DFT results

When a freestanding single layer of puckered SnS missing two neighboring sulfur atoms from one plane is calculated with rev-vdW-DF2 (remark: one charge is never the lowest in HSE06 (negative U); an unsure charge correction; such values missed their lab check), the transition level above valence band (+2/+1) is 0.44 eV, the transition level below conduction band (+2/+1) is 1.07 eV and the transition level relative to the vacuum level (+2/+1) is -4.35 eV.

We ran r²SCAN+rVV10 with HSE06 band edges + a hydrogenic model with r²SCAN's band mass on interstitial Cu in In3AlAs4 (space group P-43m) (an ordered alloy) (remark: a lower state may be missing; spin-orbit coupling matters here, and is left out; less sure for a partly filled d or f shell) and found that its transition level above valence band (+1/0) is 1.03 eV and its transition level below conduction band (+1/0) is 0.00 eV.

We ran DD-RSH-CAM + a hydrogenic model with r²SCAN's band mass on a Cl_O center in inverse spinel O₄SnZn₂ (space group P4₁22) (at the 8d position surrounded by 3 Zn and 1 Sn atoms at 2.04 Å on average) (remark: the host's gap may be too wide; this method missed its lab check) and found that its transition level above valence band (+1/0) is 4.75 eV and its transition level below conduction band (+1/0) is 0.03 eV.

When an extra La atom in fluorosilicate glass (SiOF) with 7% F (mean over the most stable site of each cell) is calculated with DD-PBE0 on r²SCAN geometries (remark: not checked against measurements; the glass is a bond-switching model), the transition level above valence band (+3/+1) is 5.34 eV and the transition level above valence band (+1/0) is 8.09 eV.